First-principles data

[PBEsol] cubic antiperovskite Sr3SiO (Pm-3m): bulk elastic modulus = 52 GPa
[r2SCAN] LaAgSeS (P3m1): orientationally averaged effective hole mass (harmonic average) = 0.682 m_e
[r2SCAN+D3(BJ)] ZrSnO4 (I41/a): average electronic part of the relative permittivity = 4.783, long-wavelength refractive index n∞ averaged over polarisation directions = 2.187, birefringence (ne − no) = -0.084
[HSE06] nickel monosilicide (NiSi) (P4/nmm): lowest optical phonon frequency at Γ (imaginary shown as negative) = 195.6 cm⁻¹
[PBEsol] ordered Sr0.5Ca0.5O (I41/amd): calculated band gap = 3.3 eV
[r2SCAN] CdSnSb2 (I-42d), +2.4% biaxial strain in the (100) plane, other dimensions held (remark: without LO-TO splitting): highest optical phonon frequency at Γ = 168 cm⁻¹
[r2SCAN] tungsten carbide (WC) (P21/m): calculated band gap = 0.0 eV [measured: WC (P-6m2): band gap 0 eV (a metal, no gap)]
[optB88-vdW] Mn2CoSn (F-43m), +2.4% strain along the [111] axis, no transverse cell relaxation: electronic DOS in a window of about ±0.2 eV centered on the Fermi energy = 1.336 states/eV per atom, average Fermi velocity = 2.078 10⁵ m/s, electron spin polarization in an energy window around EF = -58.03 %, largest local magnetic moment (spin contribution) = 3.221 μB